DFT results

According to CHGNet 0.3.0 (machine-learned potential), Co₂Ir₃Ti₃ in P6̄2m (-3.6% uniaxial strain along [0001]) has a ΔE vs. the undeformed cell of 5.672 meV/atom and an axial stress under uniaxial loading (tensile positive) of -4.047 GPa.
At the PBEsol level, LiPtScSi in F4̄3m (+2% biaxial strain in the (001) plane) shows a V/N of 15 Å³ per atom.
At the LDA level, AsSSn₂ in R3̄m (-3.6% uniaxial strain along [11-20]) shows a calculated band gap of 0.0 eV.
According to r2SCAN-L, AgHfPdSi₂ in I4̄m2 (on the lattice of HfPdCuSi2) has an electronic density of states near the Fermi level (within about 0.2 eV) of 0.280 states/eV per atom.